Calculated properties

Compound & Space group & Case & Functional & Remark & Result \\
\hline
Mg3Y3PdAgAl & P-6 & - & r²SCAN & - & volume 23.0 Å³ per atom \\
WMn$_{2}$Ga intermetallic & P4/mmm & (110)-oriented surface, t$_{film}$ = 4.2 Å & PET-OMat-S (machine-learned potential) & - & surface energy 1.97 J/m² \\
niobium gallium antimonide (Nb$_{5}$Ga$_{2}$Sb) & I4/mcm & neutral Nb interstitial, supercell size: 32 atoms & GGA-PBEsol & - & density of states within about 0.4 eV of the Fermi level 0.497 states/eV per atom \\
cesium mercury bismuth fluoride (CsHgBiF$_{6}$) & P312 & neutral F interstitial, supercell size: 27 atoms & PBE0 & - & calculated widest gap near the Fermi level 3.176 eV; calculated gap between filled and empty levels 2.140 eV; net spin moment of the cell 1 μB; largest spin moment on one atom 0.195 μB \\
Nb$_{3}$W$_{2}$Mo$_{4}$ intermetallic & P$\bar{3}$m1 & (10$\bar{1}$0)-oriented surface, t$_{film}$ = 11.7 Å & r²SCAN & - & mean distance to the nearest neighbour 2.658 Å; distance between the film's outermost nuclei 10.26 Å; shortest distance between two atoms 2.482 Å \\
scandium palladium germanide (Sc$_{2}$Pd$_{2}$Ge) & C2/c & - & r2SCAN+D3(BJ)+SOC & - & calculated band gap 0.00 eV \\
silver mercury thallium sulfide (AgHg$_{2}$TlS$_{4}$) & I$\bar{4}$2m & Al replacing Hg, 1/8 substitution & r2SCAN+rVV10 & - & substitution energy -2.14 eV \\
CoSi4 & P3121 & Ir substituting for Co, 1 in 6 & vdW-DF-cx & - & density of states within about 0.4 eV of the Fermi level 0.228 states/eV per atom \\
TiRhCo$_{4}$ intermetallic & F$\bar{4}$3m & Mg replacing Ti, 1/4 substitution & r²SCAN & doubtful & substitution energy 1.25 eV \\
AgCl & R3m & S substituting for Cl (site 2 of 3), 1 in 12 & r²SCAN & - & lattice constant a 4.186 Å; lattice constant c 31.25 Å; mean distance from the doped site to its 4 nearest neighbours 2.389 Å; change in volume per atom -1.800 % \\
strontium platinum boride (SrPt$_{4}$B) & P6/mmm & Pd replacing Pt (6-fold site), 1/24 substitution & HSE & - & density of states within about 0.4 eV of the Fermi level 0.361 states/eV per atom \\
hafnium niobium nickel germanide (HfNbNiGe$_{2}$) & C2/m & Al replacing Ni, 1/6 substitution & r²SCAN & - & density of states within about 0.4 eV of the Fermi level 0.410 states/eV per atom \\
LaIrAuAl$_{5}$ intermetallic & Imm2 & (010)-oriented surface, t$_{film}$ = 11.0 Å & BLYP & doubtful: it includes the strain energy of another functional's geometry & surface energy 0.98 J/m² \\
La3LuAl4O12 & Im-3m & - & HISS & - & mean electron effective mass 0.44 electron masses \\
BaCaZn2Ge2 & P-3m1 & (11-20) surface, 8.7 Å film & SOGGA & - & work function 3.14 eV \\
CdCrO$_{6}$I & P312 & (11$\bar{2}$0)-oriented surface, t$_{film}$ = 10.2 Å & HSE & not the ground state & mean distance to the nearest neighbour 1.860 Å; distance between the film's outermost nuclei 10.13 Å; shortest distance between two atoms 1.553 Å \\
WPd8 & I4/mmm & (110) surface, 5.8 Å film & GGA-PBEsol & - & surface energy 1.77 J/m² \\
cadmium tantalum niobium oxide (CdTaNbO$_{6}$) & Cm & - & MACE-MPA-0 (machine-learned potential) & - & formation energy -2.55 eV per atom \\
Ba2AgZn3 & Fmmm & - & DFT-LDA & - & density of states within about 0.4 eV of the Fermi level 0.633 states/eV per atom \\
Ni3In & Pm-3m & Cd substituting for In, 1 in 8 & GGA-PBEsol & - & lattice constant a 3.683 Å; mean distance from the doped site to its 12 nearest neighbours 2.607 Å; change in volume per atom -0.072 % \\
cobalt gallium germanide (Co$_{2}$Ga$_{2}$Ge) & P$\bar{3}$m1 & - & WC & doubtful: it includes the strain energy of another functional's geometry & formation energy -0.31 eV per atom \\
MoAl4 & I4/m & (001) surface, 10.5 Å film & HISS & - & work function 4.42 eV \\
keithconnite (Pd$_{20}$Te$_{7}$) & - & Ga replacing Pd (site 1 of 4), 1/20 substitution & r2SCAN+SOC & doubtful: it includes the strain energy of another functional's geometry & substitution energy -0.30 eV \\
Hf$_{4}$RhCu intermetallic & P4/mmm & (101)-oriented surface, t$_{film}$ = 12.2 Å & WC & - & work function 2.87 eV \\
zinc lead silicide (Zn$_{5}$Pb$_{3}$Si$_{4}$) & P$\bar{4}$3m & - & rSCAN & doubtful: it includes the strain energy of another functional's geometry & energy of mixing from Zn2Si and Pb2Si in the Fm-3m structure 168.4 meV/atom \\
Ca2Pd4InSb3 & P-4m2 & neutral Sb vacancy (4-fold site), 30-atom cell & r²SCAN & - & mean outward shift of the defect site's first shell of neighbours 0.103 Å; largest shift of a host atom 0.152 Å \\
FeCu$_{2}$Al$_{4}$ intermetallic & I4/mmm & - & r²SCAN & - & density of states within about 0.2 eV of the Fermi level 0.458 states/eV per atom \\
chalcopyrite InAgTe$_{2}$ & - & Fe replacing In, 1/10 substitution & vdW-DF & - & net spin moment of the cell 4.99 μB; largest spin moment on one atom 3.530 μB \\
Ta$_{4}$NbFe intermetallic & C2/m & - & HSE & - & formation energy 0.03 eV per atom \\
hafnium gallium nitride (Hf$_{5}$Ga$_{2}$N$_{3}$) & R$\bar{3}$m & neutral Hf-site vacancy (site 1 of 3), supercell size: 40 atoms & GAM & - & density of states within about 0.4 eV of the Fermi level 0.359 states/eV per atom \\
orthorhombic CsH$_{2}$AsO$_{4}$ & - & - & TPSS & - & mean electron effective mass 0.55 electron masses \\
MoIr7 & Fm-3m & neutral Mo-on-Ir antisite (next to 12 Ir), 32-atom cell & GGA-PBEsol & - & density of states within about 0.4 eV of the Fermi level 0.805 states/eV per atom \\